Calculated properties

4H-CSi (space group P6_3mc), Ga_{Si}–V_{Si} center, on the hexagonal site of Si and the hexagonal site of Si, net spin 1 μB at charge 0 and 2 μB at charge -1, in a metastable form at charge -1 by DD-r2SCAN (remark: the same atoms are lower as another defect; may be a broken-symmetry spin state; the spin is unsure; the pair isn't bound at some charges; such values missed their lab check) -> PL band width W(0 K) for electron capture by the 0 state 0.36 eV, spectral width of the emission at T = 0 K (h⁺ capture, initial q = -1) 0.31 eV
Si4O5N2/Si(001) interface, O atom (bonded to 2 Si at 1.61 to 1.65 Å with an angle of 153°; 2.4 Å from the defect's centre; 0.3 Å into the amorphous Si4O5N2 from the interface) at interstitial H (charge -1; 1.0 Å into the Si from the interface) in a stack by HSE06 ΔSCF (remark: atoms' shifts narrowly missed their lab check; one small model of the interface; a bond of the stack has broken) -> O 1s core-electron binding energy shift (ΔCEBE), zeroed at the interior average of the amorphous Si4O5N2 film without the defect -1.25 eV